| formula | functional | remark | static k value |
|---|---|---|---|
| SiO2-GeO2 glass (25 mol% GeO2, balance SiO2) | r2SCAN meta-GGA | a learned potential made the glass | 4.10 |
| Nb2O5-ZrO2 glass (41.8 mol% Nb2O5, balance ZrO2) | r2SCAN meta-GGA | a learned potential made the glass | 22.2 |